DFT results

According to r2SCAN meta-GGA, FeGa [#166] has a mean Fe on-site force constant of 140 N/m and a mean Ga on-site force constant of 112 N/m.
At the r2SCAN+U level, Co2FeSnO6 [R3, No. 146] (remark: without LO-TO splitting) shows a top zone-centre optical mode of 666 1/cm.
According to r2SCAN meta-GGA, melilite-type Na<sub>2</sub>LiBe<sub>2</sub>F<sub>7</sub> has a nearest-neighbour bond length d(Be–F) of 1.51 Å, a nearest-neighbour bond length d(Li–F) of 1.82 Å and a nearest-neighbour bond length d(Na–F) of 2.34 Å.
At the r2SCAN meta-GGA level, LaMg<sub>2</sub>H<sub>7</sub> [#92] shows a one-dimensional rms displacement of La atoms at 0 K of 0.034 Å, a one-dimensional rms displacement of Mg atoms at 0 K of 0.058 Å and a one-dimensional rms displacement of H atoms at 0 K of 0.139 Å.
According to HSE06 hybrid DFT, WN<sub>2</sub> [#227] has an electronic contribution to the dielectric constant of 7.57, a RI of 2.75, a linear birefringence of 0.000, a sub-bandgap reflectance of 0.218 and a high-frequency polarizability α<sub>∞</sub> of 12.6 Å³ per formula unit.
According to r2SCAN+U, BaCr<sub>2</sub>O<sub>4</sub> [#59] (T = 600 K) has a single-grain lattice thermal conductivity κ<sub>l</sub> (a axis, 100 nm grain) of 8.0 W/mK, a single-grain lattice thermal conductivity κ<sub>l</sub> (b axis, 100 nm grain) of 2.5 W/mK and a κ<sub>L</sub> ∥ c (within one 100 nm grain) of 8.3 W/mK.
According to r2SCAN + spin-orbit coupling, hole carriers in glaserite-type K<sub>3</sub>NaCr<sub>2</sub>O<sub>8</sub> (remark: The holes are so heavy that they may hop rather than move in bands, which the calculation assumes) has a maximum S²σ/τ at 300 K of 22 ×10¹⁰ W/(m K² s), a maximum S²σ/τ at 600 K of 25 ×10¹⁰ W/(m K² s) and a maximum S²σ/τ at 900 K of 24 ×10¹⁰ W/(m K² s).
According to r2SCAN meta-GGA, Sr<sub>2</sub>GdBiO<sub>6</sub> [#14] (T = 300 K) has a single-grain lattice thermal conductivity κ<sub>l</sub> (a axis, 100 nm grain) of 2.3 W/mK, a single-grain lattice thermal conductivity κ<sub>l</sub> (b axis, 100 nm grain) of 2.2 W/mK and a κ<sub>L</sub> ∥ c (within one 100 nm grain) of 2.2 W/mK.
According to r2SCAN meta-GGA, BaSrCu<sub>2</sub>Se<sub>2</sub>F<sub>2</sub> [#99] has a highest longitudinal piezoelectric constant e of 0.10 C/m2, a largest longitudinal piezoelectric modulus d of 2.1 pC/N, a maximum piezoelectric strain constant in shear of 4.5 pC/N, a magnitude of d<sub>h</sub> of 1.5 pC/N, a maximum longitudinal piezoelectric voltage coefficient g<sub>33</sub>* of 18.4 mV m/N and a highest electromechanical coupling constant K² (thickness mode) of 0.1 %.
According to r2SCAN+rVV10, Ag<sub>2</sub>Al<sub>2</sub>Te<sub>3</sub>Se [#5] has a pressure shift rate of the highest-frequency vibrational mode of 7.2 cm-1/GPa, a Grüneisen parameter of the highest-frequency mode of 1.09, a minimum mode Grüneisen parameter for frequencies at or above 50 cm-1 of -0.2 and a modulus of volume elasticity of 52 GPa.
According to r2SCAN meta-GGA, KNiIO<sub>6</sub> [#149] (T = 300 K) has a phonon frequency below which 50% of the heat is carried for a grain size of 100 nm of 95 1/cm and a phonon frequency below which 90% of the heat is carried for a grain size of 100 nm of 319 1/cm.
At the r2SCAN meta-GGA level, SrPuO<sub>4</sub> [#12] shows a one-dimensional rms displacement of Sr atoms at 0 K of 0.038 Å, a one-dimensional rms displacement of Pu atoms at 0 K of 0.025 Å and a one-dimensional rms displacement of O atoms at 0 K of 0.057 Å.
According to r2SCAN + spin-orbit coupling, TlPrTe<sub>2</sub> [#166] (remark: The undoped crystal's own electrons and holes change the coefficient by 10 μV/K or more up to 10¹⁸ per cm³ at 900 K, and the second set's often at heavier doping and lower temperature too. Those values hang on the gap, and on giving electrons and holes the same relaxation time. r2SCAN usually makes a gap too narrow. In the DFT code and without spin-orbit coupling, HSE06 gives these bands a gap of 0.95 eV) has an intrinsic Seebeck coefficient along the a axis at 600 K of 81 μV/K, an intrinsic Seebeck coefficient along the a axis at 900 K of 28 μV/K, a Seebeck coefficient S<sub>c</sub> of the undoped material at 600 K of 548 μV/K and a Seebeck coefficient S<sub>c</sub> of the undoped material at 900 K of 398 μV/K.
At the r2SCAN+rVV10 level, Ba<sub>2</sub>AuAs [#225] (T = 300 K) shows a phonon frequency below which 50% of the heat is carried for a grain size of 100 nm of 61 1/cm and a phonon frequency below which 90% of the heat is carried for a grain size of 100 nm of 103 1/cm.
According to r2SCAN+rVV10, BaSrMgSbP [#36] (T = 300 K) has a heat-carrier mean free path (median) of 32 nm, a median velocity of the phonons responsible for heat conduction of 1.9 km s⁻¹ and a κ-weighted median phonon relaxation time of 17 ps.
According to r2SCAN+U, Ba<sub>2</sub>CoB<sub>6</sub>O<sub>12</sub> [#148] has a one-dimensional rms displacement of Ba atoms at 0 K of 0.037 Å, a one-dimensional rms displacement of Co atoms at 0 K of 0.042 Å, a one-dimensional rms displacement of B atoms at 0 K of 0.055 Å and a one-dimensional rms displacement of O atoms at 0 K of 0.061 Å.
At the r2SCAN meta-GGA level, Rb<sub>2</sub>ScSi<sub>4</sub>O<sub>10</sub>F [#87] (T = 600 K) shows an a-axis lattice thermal conductivity of 1.3 W/mK, a κ<sub>L</sub> along b of 1.3 W/mK and a lattice thermal conductivity along [001] of 1.5 W/mK.
At the r2SCAN meta-GGA level, LuAu<sub>2</sub> [#139] (remark: without LO-TO splitting) shows a top zone-centre optical mode of 130 1/cm.
At the HSE06 + spin-orbit coupling level, electrons in SrLaScO4 [Cmc21] shows a maximum S²σ/τ at 300 K of 6.9 ×10¹⁰ W/(m K² s), a maximum S²σ/τ at 600 K of 23 ×10¹⁰ W/(m K² s) and a maximum S²σ/τ at 900 K of 42 ×10¹⁰ W/(m K² s).
According to r2SCAN meta-GGA, MgMoO<sub>4</sub> [#63] has a vibrational contribution to the free energy at 50 K of 75 meV atom⁻¹, a vibrational contribution to the free energy at 100 K of 74 meV atom⁻¹, a vibrational contribution to the free energy at 200 K of 66 meV atom⁻¹, a vibrational contribution to the free energy at 298 K of 50 meV atom⁻¹, a vibrational contribution to the free energy at 600 K of -32 meV atom⁻¹ and a vibrational contribution to the free energy at 1000 K of -194 meV atom⁻¹.
At the r2SCAN meta-GGA level, Fe<sub>2</sub>SeS<sub>3</sub> [#6] shows an α<sub>e</sub> of 0.300, a binding energy of the electron polaron of 15 meV, a polaron effective mass m*<sub>p</sub> (electron) of 2.0 m₀, a hole Fröhlich coupling constant of 0.196, a polaronic binding energy of a hole of 9.5 meV and a polaron effective mass m<sub>p</sub>* (holes) of 0.86 m₀.
At the r2SCAN meta-GGA level, monoclinic Y2O3 [C2/m] shows a static dielectric constant ε<sub>0</sub> of 20.6. In experiments on Y2O3 (Ia-3), the static permittivity is 15 (gate dielectric).
According to r2SCAN meta-GGA, SrLaSi<sub>4</sub>N<sub>7</sub> [#186] (remark: has imaginary modes) has a wavenumber of the most imaginary phonon mode of -124 1/cm, a frequency of the highest phonon mode of 1083 1/cm and a highest LO phonon frequency at Γ of 1083 1/cm.
According to HSE06 + spin-orbit coupling, hole carriers in Hg<sub>2</sub>P<sub>3</sub>Cl [#15] has a Seebeck coefficient at 300 K and a carrier concentration of 1e+18 cm⁻³ of 487 μV/K, a Seebeck coefficient at 300 K and a carrier concentration of 1e+19 cm⁻³ of 292 μV/K, a Seebeck coefficient at 300 K and a carrier concentration of 1e+20 cm⁻³ of 124 μV/K and a Seebeck coefficient at 300 K and a carrier concentration of 1e+21 cm⁻³ of 41 μV/K.